C15 NbCo2 [Fd-3m], +3% uniaxial strain along [111] by DFT-PBEsol -> lowest Γ-point phonon frequency excluding acoustic modes (imaginary reported as negative) -83.16 cm⁻¹
Ga5InAs6 [P31m, trigonal], +1.5% uniaxial strain along [11-20] by DFT-HSE06 -> lowest Γ-point phonon frequency excluding acoustic modes (imaginary reported as negative) 57.11 cm⁻¹
LiS8 [P-1, triclinic], at 1.5 GPa by r2SCAN+D3(BJ) -> lowest Γ-point phonon frequency excluding acoustic modes (imaginary reported as negative) -25.52 cm⁻¹
TiPtGa [P63/mmc] by optB88-vdW -> lowest Γ-point phonon frequency excluding acoustic modes (imaginary reported as negative) 86.01 cm⁻¹